1. [SiO2(C9H6NO)(OH)]²⁻(aq), tetrahedral, singlet, ligand bound by 1 phenolic O; ligand, in any protonation state: 8-hydroxyquinolinate: ωB97M-V/SMD//B3LYP-D4 with 12 explicit outer waters total intrinsic atomic orbital (IAO) charge on the outer waters -0.76 e
2. [Ca(C2H7O7P2)(H2O)5]+ in water, pentagonal bipyramidal, singlet, ligand bound by 2 phosphoryl O, protonated at alcohol O and phosphoryl O ×3; ligand, in any protonation state: 1-hydroxyethane-1,1-diphosphonate: ωB97M-V/SMD//B3LYP-D4 with 12 explicit outer waters total intrinsic atomic orbital (IAO) charge on the outer waters 0.56 e
3. aqueous [Co(C6H6O7)(H2O)3]⁺, octahedral, singlet, ligand bound by 1 alcohol OH and 2 carboxyl O, protonated at carboxyl O and coordinated alcohol O; ligand, in any protonation state: citrate: ωB97M-V/SMD//B3LYP-D4 with 12 explicit outer waters (remark: a species may have a lower form) total intrinsic atomic orbital (IAO) charge on the outer waters 0.66 e
4. aqueous [Cu(C2H6O2)(H2O)2]⁺, T-shaped, singlet, ligand bound by 1 alcohol OH, protonated at alcohol O and coordinated alcohol O; ligand, in any protonation state: ethylene glycol: ωB97M-V/SMD//B3LYP-D4 with 12 explicit outer waters total intrinsic atomic orbital (IAO) charge on the outer waters 0.30 e